Simulation summary

When Au3Cu in Pmmn ((001) plane strained biaxially by -0.8%) is calculated with r2SCAN, the lattice parameter a is 4.654 angstrom, the lattice constant b is 5.548 angstrom, the unit cell dimension c is 4.982 angstrom, the D_calc is 16.90 g/cm³, the average nearest-neighbour interatomic distance is 2.770 angstrom and the shortest Cu–neighbor distance in the first coordination shell is 2.775 angstrom.
We ran mBJ on InB3N2P2 in Pmm2 and found that its E_onset (α = 10 μm⁻¹) is 1.052 eV, its reflectivity R(λ = 589 nm) is 31.72 %, its RI at 589 nm is 3.058, its extinction coefficient κ (λ = 589 nm) is 1.203, its RI at 193 nm is 2.011 and its extinction coefficient κ (λ = 193 nm) is 0.918.
When CaLu2ZrO6 in R3 is calculated with B1WC, the theoretical Eg (direct) is 6.011 eV.
When V3NiS6 in R-3 is calculated with LDA, the density of electronic states g(E) within roughly 0.2 eV on either side of the Fermi level is 0.851 states/eV per atom, the spin polarisation in the vicinity of the Fermi level is 54.18 % and the maximum local spin moment is 1.030 Bohr magnetons.